DFT results

| Compound | Symmetry | System | Functional | Remark | Result |
|---|---|---|---|---|---|
| CsCl-type PdAl(110) surface | - | d_slab = 10.8 Å | PBEsol | - | electronic density of states near the Fermi level (within about 0.2 eV) 0.338 states/eV per atom |
| trigonal HfWVC3(11-20) surface | P3m1 | d_slab = 9.4 Å | PBE | - | electronic density of states near the Fermi level (within about 0.2 eV) 0.323 states/eV per atom |
| C54 TiSi2 | - | - | PBEsol | - | electronic density of states near the Fermi level (within about 0.2 eV) 0.375 states/eV per atom |
| monoclinic IrTe2(110) surface | C2/m | d_slab = 9.3 Å | r²SCAN | - | electronic density of states near the Fermi level (within about 0.2 eV) 0.480 states/eV per atom |
| D019 MoCo3 | - | - | PBE | - | electronic density of states near the Fermi level (within about 0.2 eV) 0.750 states/eV per atom; spin polarization near EF -9.26 %; largest atomic spin magnetic moment 0.401 μB |
| orthorhombic NbMnB2 | Amm2 | - | PBE | - | electronic density of states near the Fermi level (within about 0.2 eV) 0.555 states/eV per atom; average electron speed at the Fermi level 2.946 10⁵ m/s; spin polarization near EF 36.17 %; largest atomic spin magnetic moment 1.937 μB |
| tetragonal LaRu2P2(101) surface | I4/mmm | d_slab = 11.3 Å | r²SCAN | - | electronic density of states near the Fermi level (within about 0.2 eV) 0.636 states/eV per atom |
| B2 CuZn(110) surface | - | d_slab = 12.3 Å | PBE+D3 | - | electronic density of states near the Fermi level (within about 0.2 eV) 0.292 states/eV per atom |
| cuprostibite (Cu2Sb) | - | (001) face, d_slab = 6.1 Å | LDA | - | electronic density of states near the Fermi level (within about 0.2 eV) 0.383 states/eV per atom |
| rhombohedral PtCdAl4(11-20) surface | R-3m | d_slab = 4.3 Å | PBEsol | - | electronic density of states near the Fermi level (within about 0.2 eV) 0.548 states/eV per atom |
| orthorhombic NiGe(001) surface | Pnma | d_slab = 5.7 Å | LDA | - | electronic density of states near the Fermi level (within about 0.2 eV) 0.554 states/eV per atom |
| Cu(110) surface | - | d_slab = 7.6 Å | rSCAN | doubtful | electronic density of states near the Fermi level (within about 0.2 eV) 0.366 states/eV per atom |
| cubic LaAu(110) surface | Pm-3m | d_slab = 10.5 Å | PBE | - | electronic density of states near the Fermi level (within about 0.2 eV) 0.965 states/eV per atom |
| C16 Zr2Ni(101) surface | I4/mcm | d_slab = 8.2 Å | PW91 | - | electronic density of states near the Fermi level (within about 0.2 eV) 1.253 states/eV per atom |
| Ta2NbGe6 | C222 | (001) surface, 13.6 Å film | PBE | - | electronic density of states near the Fermi level (within about 0.2 eV) 0.646 states/eV per atom |
| orthorhombic CoNiAl2(100) surface | Pmma | d_slab = 8.1 Å | WC | - | electronic density of states near the Fermi level (within about 0.2 eV) 0.467 states/eV per atom |